Calculations on tetragonal NaAlS2 in I4_1/amd with DFT (PBEsol) yield a heat of formation of -1.08 eV per atom.

Calculations on trigonal Cu2CdSnO4 in P312 with DFT (PBEsol) yield an a of 5.750 Å, a c of 11.59 Å, a ρ_calc of 6.340 g/cm³, an average nearest-neighbor distance of 1.907 Å, a shortest center-to-vertex distance in the O coordination polyhedron of 1.787 Å and a longest O–X distance (X = first-shell neighbor) of 1.849 Å.

With DFT-LDA, we obtain for a 2D sheet of SnZrSe4 a DOS within ~0.2 eV of EF of 0.203 states/eV per atom.

Calculations on KO4I in I41/a with MS2 (remark: doubtful: it includes the strain energy of another functional's geometry) yield a heat of formation of -0.62 eV per atom. In experiments on it, the formation enthalpy is -467.2 kJ/mol (298 K).